Computed values

self-trapped holes (a peroxide at charge +2) in amorphous Ga-Zn oxide (Ga:Zn = 1:2), in a few-Å radius around a VBM O site, initial first shell: 4 Zn at 1.94, 1.95, 1.99, 2.04 Å
functional: HSE06
remark: a learned potential made the glass; not checked against measurements, and a related check on crystals missed; one site in one model
transition level ε(+2/0) measured down from the CBM: 2.36 eV
transition level ε(+2/0) measured from the VBM: 0.41 eV

amorphous In-Zn oxide (In:Zn = 2:1), In atom (neighbours O at 2.05, 2.12, 2.14, 2.27 and 2.45 Å; H at 1.87 Å; nearest metal Zn at 3.25 Å; 1.87 Å from the defect) at an O vacancy holding two H (charge +2; as one H on metal and a hydroxyl; the missing O was bonded to 4 In; nearest metals In at 1.9 Å, In at 2.0 Å, In at 2.4 Å, In at 2.6 Å and In at 3.3 Å)
functional: HSE06 ΔSCF on r2SCAN geometries
remark: not checked against measurements; a learned potential made the glass; includes a lasting rearrangement of the glass; without the cell's charged background, about 0.2 eV higher per unit of positive charge
XPS chemical shift ΔEb of the In 3d level relative to its mean in the defect-free film: -0.36 eV

rock salt AlN with Ga on 4.17% of the cation sites and Y on 4.17% of the cation sites, stress-free, one quasi-random Al44Ga2Y2N48 cell
functional: r2SCAN+rVV10
V/N_cation: 17.13 Å³

Si–O bond cleavage in SiF3-OSiH3 (SiO2 cluster model) by acetic acid in aqueous solution, plus 3 explicit H2O, etchant conc. 1 M, proceeding associatively on a path other than the lowest found
functional: ωB97M-V/SMD//B3LYP-D4
remark: this method missed its lab check; a structure keeps a stray imaginary mode
Gibbs free energy barrier at 25 °C (largest rise from the reactants or any preceding minimum): 61.6 kJ/mol

neutral complex [Mo(C2H3O2)(OH)3(H2O)2] in water, distorted octahedral, triplet, ligand bound by 1 carboxyl O; ligand, in any protonation state: acetate
functional: ωB97M-V/SMD//B3LYP-D4 with no outer waters
Wiberg bond index (WBI) for Mo–O(carboxyl): 0.48
smallest WBI between Mo and coordinated OH⁻: 0.74
maximum Mo–OH Wiberg bond index: 0.92
minimum Mo–water Wiberg bond order: 0.21
maximum Mo–OH₂ Wiberg bond index: 0.29

Al1 N1, Mg_Al-V_N complex, charge -1, spin 1/2, about Cs symmetry, nucleus: N with 4 Al at 1.88 to 1.90 Å, 1.9 Å from the atom with the most spin
functional: HSE06
¹⁴N isotropic hyperfine coupling constant: 25.6 MHz
nitrogen-14 anisotropic hyperfine parameter (A∥ − a)/2: 2.34 MHz
CQ(¹⁴N): -0.07 MHz
net unpaired spin inside the atomic Voronoi polyhedron: 0.053 electrons
s-projected spin magnetization within the atom's PAW sphere: 0.008 electrons
p-projected spin magnetization within the atom's PAW sphere: 0.029 electrons

near-interface V_O–H defect in the o-Hf0.5Zr0.5O2(100)/a-Al2O3 stack, 0.7 Å from interface 1 on the amorphous Al2O3 side
functional: HISS
remark: one site in one model; a lower structure may be missing; the passivant doesn't stay bonded at the defect; not checked against measurements
detachment energy of hydrogen as a free atom, with the charge state staying at +2: 0.71 eV

vapor-phase conversion of Ga(C2H5)F2 and Zn(C2H5)2 into Ga(C2H5)2F and Zn(C2H5)F by exchange of ligands
functional: ωB97M-V//ωB97X-D3(BJ)
remark: not checked against measurements
ΔH_rxn at 298 K: -13.3 kJ/mol
reaction Gibbs free energy (T = 100 °C, p = 1 bar): -9.5 kJ/mol
reaction Gibbs free energy (T = 200 °C, p = 1 bar): -8.5 kJ/mol
reaction Gibbs free energy (T = 300 °C, p = 1 bar): -7.6 kJ/mol
reaction Gibbs free energy (T = 400 °C, p = 1 bar): -6.6 kJ/mol